{"formula": "VRuAg2", "sg": "P4/nmm, tetragonal", "case": "neutral Ru(Ag) (next to 8 Ag and 4 Ru), 32-atom cell, from the pure elements", "xc": "r2SCAN", "formation energy [eV]": 1.23}
{"formula": "Zr4N", "sg": "Cmce", "xc": "r2SCAN", "density of states within about 0.2 eV of the Fermi level [states/eV per atom]": 0.651}